Simulation summary

When Hf3SnO8 (P1) is calculated with a learned potential, on slabs that it relaxed and DFT didn't, the area-weighted surface energy of the Wulff shape (MLIP-relaxed slabs, no DFT relaxation) is 1.72 J/m², the area fraction of the dominant facet family in the Wulff shape (MLIP-relaxed slabs, no DFT relaxation) is 21 %, the Wulff shape flatness (MLIP-relaxed slabs, no DFT relaxation) is 1.12, the equilibrium morphology elongation (slabs optimised with an ML potential, not with DFT) is 1.07 and the ECS sphericity from MLFF-relaxed slabs without DFT relaxation is 0.91.